crystal  space group  system  method  remark  result
Au4Ti  C2/m  point defect Ga_Au, 1 of 24 replaced  PBEsol  -  electronic DOS in a window of about ±0.4 eV centered on the Fermi energy 0.735 states/eV per atom
YCuP  P-6m2  -  LDA  doubtful: it includes the strain energy of another functional's geometry  heat of formation -1.11 eV atom⁻¹
O5VY2  C2/c  point defect W_Y (6-fold site), 1 of 8 replaced  PBEsol  -  net spin magnetisation per cell 7 Bohr magnetons; maximum local spin moment 1.069 Bohr magnetons
AuCu2Pd2(001) surface  C2/m  12.9 Å thick  r2SCAN  doubtful  electronic DOS in a window of about ±0.2 eV centered on the Fermi energy 0.302 states/eV per atom
potassium niobate  Pm  point defect Rh_Nb, 1 of 6 replaced  MACE-MPA-0 (machine-learned potential)  -  substitution energy E_sub 8.05 eV
Cu2Ge3O8  C2/m  -  HSE06  not the ground state  atomic volume 10.3 Å^3/atom
double perovskite Ba2INaO6  -  -  vdW-DF3-opt1  -  calculated energy gap 2.78 eV
AlCo2W  P4/mmm  point defect Cr_W, 1 of 8 replaced  PBEsol  -  electronic DOS in a window of about ±0.4 eV centered on the Fermi energy 0.611 states/eV per atom
As2BiLa4Se  P2/m  -  r2SCAN  -  electronic DOS in a window of about ±0.4 eV centered on the Fermi energy 0.316 states/eV per atom
CuHO5STl  P2_1/m  -  r2SCAN  -  a 4.486 Å; cell length b 5.834 Å; lattice constant c 8.870 Å
AsGa5InN5  Cm  neutral point defect V_N (site 1 of 5), 36 atoms per supercell  PBEsol  -  electronic DOS in a window of about ±0.4 eV centered on the Fermi energy 0.130 states/eV per atom
InPd2Sb(001) surface  P2_1/c  9.2 Å thick  HSE06  -  calculated energy gap 0.00 eV
C2InSnY4(11-20) surface  P-6m2  7.1 Å thick  r2SCAN  -  surface energy σ 1.10 J/m^2
xifengite (Fe5Si3)  -  point defect Ir_Fe (8-fold site), 1 of 20 replaced  SCAN+rVV10  -  electronic DOS in a window of about ±0.4 eV centered on the Fermi energy 0.626 states/eV per atom; electron spin polarization in an energy window around E_F -54.77 %; net spin magnetisation per cell 34.01 Bohr magnetons; maximum local spin moment 2.208 Bohr magnetons
Cd2S3Te3Zn4  P3m1  point defect Hg_Cd (next to 3 S and 1 Te), 1 of 8 replaced  r2SCAN-L  doubtful: it includes the strain energy of another functional's geometry  substitution energy E_sub 1.17 eV
O7Ti2V2(010) surface  P-1  15.0 Å thick  SCAN+rVV10  -  magnetic moment 0.36 μB/atom
Cd5STe4  Cm  point defect As_Te (site 4 of 4), 1 of 12 replaced  mBEEF  doubtful: it includes the strain energy of another functional's geometry  substitution energy E_sub 1.68 eV
L12 Pt3Ti  Pm-3m  point defect Ir_Ti, 1 of 8 replaced  PBEsol  doubtful  electronic DOS in a window of about ±0.4 eV centered on the Fermi energy 0.718 states/eV per atom
GeSiTi4  P4/mcc  -  PBEsol  -  single-crystal elastic constant C33 298.9 GPa; single-crystal elastic constant C44 125.9 GPa; Voigt-Reuss-Hill Poisson ratio ν_VRH 0.213; polycrystalline longitudinal sound velocity 7.320 km s⁻¹; aggregate shear-wave velocity V_S 4.421 km s⁻¹; Debye temperature from elastic constants 584.1 K
Ge7Si4Sn3  R3  neutral point defect V_Ge (site 2 of 3), 28 atoms per supercell  revTPSS  doubtful: a label or description may not fit the structure that was computed  calculated gap between the highest occupied and lowest unoccupied levels 0.000 eV
Fe5Mn3(11-20) surface  R-3m  3.6 Å thick  r2SCAN  not the ground state; doubtful  calculated energy gap 0.00 eV
Pt4RhV5(110) surface  P4/mmm  5.7 Å thick  HSE12s  doubtful: it includes the strain energy of another functional's geometry  surface energy σ 2.83 J/m^2
Cu2ZnI4  I-42m  -  PBEsol  -  conduction-band effective mass 0.21 m0
Ge3Sn5  Fmm2  -  r2SCAN  -  heat of formation 0.05 eV atom⁻¹